We ran HSE06-D3(BJ)//r²SCAN+rVV10 on the etch step H2O2(g) → H2O (near the surface, with no covalent bond to it) + O (on the site's own Si and its neighbour H), with the surface's Si-H (the named bond) parted (the first reaction of H2O2 near the Si-H end group's bond of (*Si)(*SiH)2SiH) on Si(110), with one H on each top Si atom (1.25 nm² cell) (remark: not checked against measurements) and found that its reactant adsorption energy (negative if bound) is -0.18 eV and its product energy minus the sum of the isolated reactant energies is -4.43 eV.
When the F-43m ZnSe host with nitrogen incorporated at 1.56% of the selenium lattice positions (3.4×10²⁰ cm⁻³) (neutral dopants on a regular lattice, r2SCAN cell of the dopant-free crystal, SOC off) is calculated with TASK on r²SCAN geometries (remark: the same calculation in HSE06 missed its lab check), the theoretical doped-minus-undoped band gap difference using the host-like band edges is -0.102 eV.
We ran HSE06 on r²SCAN+rVV10 geometries on an α-In2Se3-type monolayer of AlInS3 (S-Al-S-In-S from the bottom) (relaxed from a polar start, fourfold metal below and sixfold above) (remark: not checked against measurements; another form is lower than the polar one) and found that its valence-band maximum (VBM) at Γ vs. vacuum above the slab is -7.538 eV and its E_CBM at M w.r.t. the vacuum above the top surface is -5.024 eV.
When the recoil ejection of AlF2 from the surface of fluorinated α-Al2O3(0001), with 15.3 bridging F per nm², then modified (O replaced by 2 F: 1.5 per nm²) (one run with AlF2 recoiling as a unit at an initial 11.42 eV along the outward normal, bound to the surface by 3 Al–F bonds, its Al starting 1.10 Å below the uppermost atom, 1.37 nm² supercell at 0 K) is calculated with r²SCAN molecular dynamics, the atomic-sphere magnetic moment of the AlF2 group at t = 94.11 fs is 0.09 Bohr magnetons.
When the gas-phase oxidative addition Ir(hfac)(CO) + CH4 → IrH(hfac)(CH3)(CO) (hfac: hexafluoroacetylacetonate) is calculated with ωB97X-D3(BJ), the ΔS of reaction at 1 bar and 298 K is -133.2 J/(mol K) and the ΔZPE of reaction is 1.5 kJ mol⁻¹.
When the decomposition of surface-bound CH3CH2I to surface-bound CH2CH2I and H on Ir(111) with 2.9 coadsorbed PF3 per nm² (A = 1.03 nm²) is calculated with rev-vdW-DF2, the stretched C-H bond length in the TS geometry (bond breaking) is 1.47 Å, the imaginary frequency of the transition state (magnitude, rigid slab) is 874 cm-1, the net atomic Bader charges summed over the adsorbate in the transition state is 0.35 e and the zero-point energy correction to the forward activation energy is -0.15 eV.
We ran optB88-vdW//rev-vdW-DF2 on Zr(cyclo[C(CH3)CHCCHCH])(CH3O)(MeCp)(CH3) adsorbed on Al-terminated D023-ZrAl3(110) (remark: the same calculation in rev-vdW-DF2 missed its lab check) and found that its formation energy w.r.t. Zr(s) + CH4(g) + H2O(g) + H2(g) is 9.33 eV.
When a Ga dangling-bond centre with two As and one O neighbours near the interface of Al2O3 and cation-terminated In0.5Ga0.5As(001) (0.5 Å into the In0.5Ga0.5As from interface 1, the upper cation-terminated (001) face of In0.5Ga0.5As against Al2O3, total charge 0, reaction: Ga-H + H′2 → Ga-H′ + HH′) is calculated with HISS (remark: one path at one site in one model; not checked against measurements), the activation barrier in the forward direction is 1.41 eV, the activation energy for the reverse reaction, E_a,r is 1.28 eV and the energy difference between final and initial states, E_f − E_i is 0.13 eV.
When S on Si's site with added H near the interface of Si3N4 on Si(001) (3.3 Å into the Si from interface 1) is calculated with HSE06 (remark: one site in one model; includes a wider rearrangement of the stack; this method missed its lab check), the (+1/0) charge transition level above the Si VBM is 0.73 eV and the (0/-1) charge transition level above the Si VBM is 0.90 eV.
When an In atom (bonded to 4 O; 3.70 Å from the defect) at an O vacancy (charge +2; the missing O was bonded to 2 In and 2 Zn; nearest metals Zn at 2.2 Å, In at 2.5 Å, Zn at 2.6 Å, In at 2.7 Å and Zn at 3.6 Å) in amorphous indium gallium zinc oxide with an atomic ratio of In:Ga:Zn = 3:1:1 is calculated with r2SCAN (remark: such values missed their lab check, which had only other elements; a learned potential made the glass), the ¹¹⁵In nuclear quadrupole coupling constant (C_Q) is -144 MHz and the EFG tensor asymmetry is 0.68.
When the aqueous conversion of [Fe(C3H2O4)2(H2O)2]²⁻ (octahedral, quintet, ligand bound by 4 carboxyl O) to [Fe(C3H2O4)2(H2O)]²⁻ (square pyramidal, quintet, ligand bound by 4 carboxyl O) (balanced by liquid water; ligand, in any protonation state: malonate) is calculated with ωB97M-V/SMD//B3LYP-D4 with no outer waters (remark: not checked against measurements), the ΔG°(25 °C) is 9.8 kJ mol⁻¹.
We ran optB88-vdW//rev-vdW-DF2 on the loss of one H atom from adsorbed CHCOH to the Rh(100) surface, leaving CHCO* and H* (remark: not checked against measurements) and found that its energy change of the surface reaction, each species adsorbed on its own is 0.12 eV.
When an unsupported (010) film with a thickness of 1.45 nm, made of TiSi (space group Pnma, No. 62) (8 atomic layers thick, [100] transport direction, T = 300 K) is calculated with RPBE on rescaled r²SCAN geometries (remark: not checked against measurements), the ballistic conductance per unit width is 3.88 G₀/nm, the ballistic conductance per unit cross-sectional area is 0.205 ×10¹⁵ S/m², the ballistic conductance per unit area relative to bulk is 0.842 and the fraction of bulk conductivity at the same constant scattering time is 0.478.
We ran HSE06 on r²SCAN geometries on a Ga atom (bonded to 4 O; 3.64 Å from the defect) at an O vacancy with one H 4.0 Å away (charge -1; as H on metal; the missing O was bonded to 2 Ga and 2 Zn; the metals nearest to the vacant site are Ga at 1.3 Å, Zn at 1.8 Å, Zn at 2.1 Å, Zn at 3.2 Å and Zn at 3.4 Å) in Ga-Zn-O in the amorphous phase (Ga:Zn at. ratio 1:1) (remark: such values missed their lab check; a learned potential made the glass; metals trap two of the electrons) and found that its nuclear quadrupole coupling constant C_Q of ⁷¹Ga is -17.5 MHz.
We ran PBEsol on HSE06 geometries on the (Be_C + S_C) complex in diamond (C) (charge -1, spin 1/2, about Cs symmetry, nucleus: C with 3 C at 1.50 to 1.54 Å and 1 S at 1.78 Å, 1.78 Å from the atom with the most spin) and found that its A_iso(¹³C) is 131 MHz, its ¹³C anisotropic hyperfine parameter b (A∥ = a + 2b) is 6.73 MHz and its Voronoi spin population of the atom is 0.070 electrons.
When P_N in AlN (spin-polarized, total moment 1 μB at charge state +1 and 0 μB at charge state 0) is calculated with HISS, the ΔQ in the one-dimensional configuration coordinate diagram (+1/0) is 1.58 amu^½ Å and the maximum atomic displacement between charge states +1 and 0 is 0.24 Å.
When a Ta atom (in C10H31N5Ta; bonded to 5 N, and to O of the surface) of reacted Ta(NMe2)5 (turned into C10H31N5Ta (with H from the slab, on O)) on hydroxylated anatase TiO2(001), with 4.7 terminal OH per nm² (coverage 0.78 per nm²) is calculated with PBEsol ΔSCF on r²SCAN+rVV10 geometries (remark: not checked against measurements; the real surface's full reconstruction is left out; other products may be lower; less sure for a transition metal in a compound), the Ta 4f7/2 binding energy shift with respect to the Ta atom bonded to 5 N in Ta(NMe2)5 vapour is 0.42 eV.
When Rh on Sn's site in rutile SnO2 (space group P42/mnm) (charge +1, spin 1, about D2h symmetry, nucleus: Sn with 6 O at 2.05 to 2.14 Å, 3.72 Å from the atom with the most spin, mean of 4 alike) is calculated with HSE06 (remark: the isotropic part lacks core polarization), the isotropic ¹¹⁹Sn hyperfine coupling constant A_iso is 26.2 MHz and the A_dip(¹¹⁹Sn) (A∥ = A_iso + 2A_dip) is -0.85 MHz.
When an N atom (bonded to 3 Ga at 1.92 Å; 2.2 Å from the defect's centre; 3.9 Å into the GaN from the interface at the Ga face (0001) of GaN) at a Ga vacancy (charge 0; spin moment 3 μB; 6.1 Å into the GaN from the interface at the Ga face (0001) of GaN) in a stack of Al2O3 on (0001) GaN is calculated with r²SCAN ΔSCF on HSE06 geometries (remark: atoms' shifts narrowly missed their lab check; one small model of the interface; the glass has partly ordered; the mean of any spin-split line), the N 1s core-level shift relative to the mean binding energy inside defect-free GaN is -1.19 eV.
We ran r²SCAN+rVV10//rev-vdW-DF2 on the dissociation of Al(CH3)2Cl* into Al(CH3)Cl* and CH3* on the Al-terminated Al3Ta(110) slab precovered by CH3 at 8.6 per nm² (A = 1.4 nm²) (remark: the same calculation in rev-vdW-DF2 missed its lab check on clean surfaces' barriers; the layer has a lower arrangement that the search missed; the layer rearranges into a higher form than its reference, and a lower one may exist) and found that its activation energy from the adsorbed reactant is 2.78 eV and its apparent activation energy relative to the gas-phase reactant is 2.16 eV.
We ran rev-vdW-DF2 with spin-orbit coupling on AbC BaC-stacked ZrSSe on PtSe2, with ZrSSe ordered S-Zr-Se from the bottom (site order bottom to top, uppercase = anion, coherently strained layers) (remark: not checked against measurements) and found that its valence-band maximum (VBM) at Γ vs. vacuum above the slab is -5.696 eV, its proportion of the valence-band-edge state localised in layer 1 from the bottom is 96 %, its proportion of the valence-band-edge state localised in layer 2 from the bottom is 4 %, its E_CBM at M w.r.t. the vacuum above the top surface is -5.395 eV, its contribution of layer 1 from the bottom to the conduction band minimum is 2 % and its contribution of layer 2 from the bottom to the conduction band minimum is 98 %.
We ran RPBE//r²SCAN+rVV10 on the etch step (*N)2Si(OH)2 + H3PO4(g) → (*N)Si(OH)2(OPO(OH)2)···*NH (H3PO4 adding across the Si-N back bond; once the site has reacted with 1 H2O; the site also has a dative bond to *NH2) on β-Si3N4(0001) with a NH2 coverage of 6.0 nm⁻² and a NH coverage of 6.0 nm⁻² (cell area 1.50 nm²) (remark: not checked against measurements; a proton is already shared or passed in the adsorbed state) and found that its adsorption energy before reaction (negative if bound) is -0.63 eV.
When the aqueous cleavage of the Si-Si bond of SiH(SiH3)2-SiH3 (a cluster model of silicon) by OH⁻ (2 further explicit waters, etchant at 1 mol/L, associative path) is calculated with r²SCAN-D4/SMD//B3LYP-D4 (remark: this method missed its lab check), the free energy of activation ΔG_act (25 °C, max. rise from reactants or any prior minimum) is 52.2 kJ mol⁻¹ and the log10 of the pseudo-first-order Eyring rate constant per bond in s⁻¹ at 25 °C and 1 mol/L etchant is 3.6.
We ran HSE06 on a Si dangling bond (backed by three N) with added Br near the interface of SiO2 on Si3N4 (6.8 Å into the amorphous Si3N4 from interface 1) (remark: one site in one model; the passivant doesn't stay bonded at the defect; the defect moves or rebonds away from this site; its rebonding leaves an atom further out short of a bond) and found that its net spin polarization N↑ − N↓ in charge state +2 is 0.00 Bohr magnetons, its shortest interatomic distance from the Br atom to a bonded neighbour, N, charge state +2 is 1.865 Å and its IAO charge of the Br atom, charge state +2 is 0.25 e.